DFT results

Crystal  System  Method  Remark  Result
SiH4 adsorbed on Rh(111) precovered with 9.9 Si per nm²  1.01 nm² cell  optB88-vdW//rev-vdW-DF2  the same calculation in rev-vdW-DF2 missed its lab check on clean surfaces  surface binding energy of the adsorbate, Eb (negative if bound) -0.29 eV
CHCO adsorbed on O-precovered Ru(0001) with 11.8 O atoms per nm²  surface cell area 1.02 nm²  rev-vdW-DF2  this method missed its lab check on clean surfaces; an adsorbed state may be short-lived  formation energy taking CH4(g), H2O(g) and H2(g) as reference states 3.46 eV; adsorption energy penalty vs. the clean surface (positive = weaker binding) 1.42 eV
bare Si(100) p(2×2) surface with tilted dimers  O atom (bonded to H and C) of intact adsorbed CF3COOH, adsorbed at a surface density of 0.85 × 10¹⁴ per cm²  r2SCAN on r2SCAN+rVV10 geometries  at best metastable, as a reacted form is lower  Q_Bader of O (ground state) -1.20 e; Bader charge on O in the core-hole state, including the charge of the hole -0.72 e; screening electrons gained by the adsorbate with the core hole (Bader count, which overstates charge transfer) 0.26
aluminum–tantalum neutral-atom pair in isolation  lowest state found, φ defined by V(r) = (Z_1Z_2e²/4πε_0r)φ(r)  scalar-relativistic r2SCAN  not checked against measurements; lacks spin-orbit coupling, which matters here  V(r)/[Z₁Z₂e²/(4πε₀r)] at a separation of 1.5 Å 0.00144; V(r)/[Z₁Z₂e²/(4πε₀r)] at a separation of 1.6 Å 0.000985; V(r)/[Z₁Z₂e²/(4πε₀r)] at a separation of 1.8 Å 0.000392; V(r)/[Z₁Z₂e²/(4πε₀r)] at a separation of 2 Å 1.03e-05; V(r)/[Z₁Z₂e²/(4πε₀r)] at a separation of 2.2 Å -0.000221; V(r)/[Z₁Z₂e²/(4πε₀r)] at a separation of 2.4 Å -0.000349